Task: estimate the r²SCAN+rVV10 result for the reaction [CHO2]* + Ru(EtCp)2 → EtCp* + [CHO2]Ru(EtCp) (Ru(EtCp)2 = bis(ethylcyclopentadienyl)ruthenium) at a full inhibitor layer of HCOOH (bound by HCOOH + OH* → CHO2* + H2O; 1.4 per nm²) on SiOCH, modeled as methylated amorphous SiO2 with 2.8 Si-CH3 and 1.4 OH per nm² (A = 1.45 nm² per cell) (remark: not checked against measurements; one patch of a glass that a learned potential made; the slab may have a lower form).
Answer: reaction energy to the adsorbed products, relative to the separated reactants 1.68 eV and net reaction energy with reactants and products at infinite separation 2.72 eV